## HAs2PO6 (space group P2_1/c, monoclinic)
r2SCAN+rVV10 results
number of electrons in occupied 1s states per H atom: 0.3
normalized first moment of the occupied H 1s projected density of states about the VBM: -6.38 eV
number of electrons in occupied 4s states per As atom: 1.5
normalized first moment of the occupied As 4s projected density of states about the VBM: -6.92 eV
number of electrons in occupied 4p states per As atom: 1.7
normalized first moment of the occupied As 4p projected density of states about the VBM: -3.96 eV

## ScY (space group C2/m, monoclinic)
r²SCAN results
number of electrons in occupied 4d states per Y atom: 2.2
EF-referenced center of mass of the occupied Y 4d partial DOS: -0.98 eV
number of electrons in occupied 3d states per Sc atom: 1.7
EF-referenced center of mass of the occupied Sc 3d partial DOS: -0.76 eV

## In3Y2Ba (space group P4/mmm, tetragonal)
r²SCAN results
number of electrons in occupied 5p states per Ba atom: 5.9
EF-referenced center of mass of the occupied Ba 5p partial DOS: -14.18 eV
number of electrons in occupied 4d states per Y atom: 2.1
EF-referenced center of mass of the occupied Y 4d partial DOS: -2.03 eV
number of electrons in occupied 5s states per In atom: 1.3
EF-referenced center of mass of the occupied In 5s partial DOS: -5.51 eV

## Pd3MnSr2Sb4 (space group P-4m2, tetragonal)
r²SCAN results
number of electrons in occupied 5p states per Sb atom: 3.9
EF-referenced center of mass of the occupied Sb 5p partial DOS: -3.19 eV

## Al2RaAs2O7 (space group R32, rhombohedral)
r²SCAN results
number of electrons in occupied 2p states per O atom: 5.1
normalized first moment of the occupied O 2p projected density of states about the VBM: -2.67 eV

## Nd2Pd3Ge5 (space group Ibam)
r²SCAN results
number of electrons in occupied 4p states per Ge atom: 2.7
EF-referenced center of mass of the occupied Ge 4p partial DOS: -3.62 eV

## GaIr6Ru (space group P4/mmm, tetragonal)
r²SCAN results
number of electrons in occupied 4p states per Ga atom: 2.3
EF-referenced center of mass of the occupied Ga 4p partial DOS: -4.97 eV

## Zn3PtAc2 (space group Pmm2, orthorhombic)
r²SCAN results
number of electrons in occupied 6d states per Ac atom: 2.6
EF-referenced center of mass of the occupied Ac 6d partial DOS: -2.48 eV
number of electrons in occupied 5f states per Ac atom: 0.5
EF-referenced center of mass of the occupied Ac 5f partial DOS: -2.31 eV
number of electrons in occupied 5d states per Pt atom: 9.0
EF-referenced center of mass of the occupied Pt 5d partial DOS: -3.31 eV

## C14H17ClN2OS2 (space group P-1, triclinic)
r2SCAN+rVV10 results
number of electrons in occupied 2p states per C atom: 2.8
normalized first moment of the occupied C 2p projected density of states about the VBM: -5.27 eV
number of electrons in occupied 1s states per H atom: 0.7
normalized first moment of the occupied H 1s projected density of states about the VBM: -5.74 eV
number of electrons in occupied 2p states per O atom: 4.6
normalized first moment of the occupied O 2p projected density of states about the VBM: -3.43 eV

## Ce2Pt2In (space group P4/mbm)
r²SCAN results
number of electrons in occupied 5s states per In atom: 1.2
EF-referenced center of mass of the occupied In 5s partial DOS: -5.47 eV
number of electrons in occupied 5p states per In atom: 2.0
EF-referenced center of mass of the occupied In 5p partial DOS: -2.18 eV

## Zr3Co2PtAl3 (space group P-62m)
r²SCAN results
number of electrons in occupied 4d states per Zr atom: 3.1
EF-referenced center of mass of the occupied Zr 4d partial DOS: -2.18 eV
number of electrons in occupied 3d states per Co atom: 7.8
EF-referenced center of mass of the occupied Co 3d partial DOS: -2.02 eV
number of electrons in occupied 5d states per Pt atom: 9.0
EF-referenced center of mass of the occupied Pt 5d partial DOS: -4.44 eV

## C6H12F6N2OSi (space group P2_1, monoclinic)
r2SCAN+rVV10 results
number of electrons in occupied 2p states per N atom: 3.9
normalized first moment of the occupied N 2p projected density of states about the VBM: -6.83 eV
number of electrons in occupied 1s states per H atom: 0.5
normalized first moment of the occupied H 1s projected density of states about the VBM: -6.07 eV
number of electrons in occupied 3p states per Si atom: 0.6
normalized first moment of the occupied Si 3p projected density of states about the VBM: -5.30 eV